{"compound": "InKO₂", "space_group": "P-3m1, no. 164", "method": "SCAN0", "calculated smallest direct gap [eV]": 4.849}
{"compound": "Mo₂W₂TiC₅", "space_group": "P3m1, no. 156", "method": "PBEsol", "bulk modulus [GPa]": 349}
{"compound": "ZnHgMgS₃", "space_group": "Pmm2, no. 25", "method": "PBEsol", "bulk modulus [GPa]": 65}
{"compound": "GaRuSr₂", "space_group": "R3m, no. 160", "system": "+0.75% equibiaxial strain in (0001)", "method": "r2SCAN", "lattice constant a [Å]": 4.304, "lattice constant c [Å]": 24.91, "density [g/cm³]": 4.313, "mean distance to the nearest neighbour [Å]": 2.868, "shortest distance from Ru to its first shell of neighbours [Å]": 2.485, "longest distance from Ru to its first shell of neighbours [Å]": 2.485}
{"compound": "Bi₂Ca₂Sr₂S", "space_group": "I4/mmm, no. 139", "system": "uniaxially strained by -4.5% along [001], zero transverse strain", "method": "PET-MAD-S 1.6 (machine-learned potential)", "energy relative to the unstrained cell [meV/atom]": 20.69, "uniaxial stress, positive in tension [GPa]": -4.525}
{"compound": "GaAlSrB₂O₇", "space_group": "R3, no. 146", "system": "-3% equibiaxial strain in (0001)", "method": "PBEsol", "volume [Å³/atom]": 13.8}
{"compound": "GeSb₂Se₂Te₂", "space_group": "R-3m, no. 166", "system": "+2% equibiaxial strain in (10-10)", "method": "optPBE-vdW", "calculated band gap [eV]": 0.00}
{"compound": "Sc2ZnSnO6", "space_group": "R3", "system": "-1% uniaxial strain along [0001]", "method": "MACE-MPA-0 (machine-learned potential)", "volume [Å³/atom]": 11.9}
{"compound": "GaTa₄SiN₂", "space_group": "P-6m2, no. 187", "system": "lattice fixed to that of V₄GaSiN₂", "method": "r2SCAN", "calculated band gap [eV]": 0.00}
{"compound": "ZrNbAlGa3", "space_group": "R3m", "method": "HSE06", "formation energy [eV/atom]": -0.43}
{"compound": "Si4Ge3Sn", "space_group": "Cm", "method": "r2SCAN", "lowest optical phonon at the zone centre (negative if imaginary) [cm⁻¹]": 38.76}
{"compound": "CoCaGeSi₂", "space_group": "I4mm, no. 107", "method": "r2SCAN", "density of states within about 0.2 eV of the Fermi level [states/eV per atom]": 0.347}